First-principles data

amorphous InGaZnO4 of low density (5.24 g/cm³), O atom (bonded to 2 In and 1 Zn; 3.76 Å from the defect) at an O vacancy (charge +2; the missing O was bonded to 1 In, 1 Ga and 1 Zn; nearest metals Zn at 2.2 Å, Ga at 3.0 Å, Zn at 3.4 Å, In at 3.4 Å and Zn at 3.4 Å) by DFT (r2SCAN) (remark: not checked against measurements; a learned potential made the glass; the structure isn't a minimum in HSE06; includes a lasting rearrangement of the glass; without the cell's charged background, about 0.2 eV higher per unit of positive charge; with the core hole its sign may differ) => initial-state ΔBE(O 1s) vs. the O mean in the defect-free film -0.62 eV, initial-state O 1s core-level shift (CLS) from the same atom's binding energy in the pristine structure -0.42 eV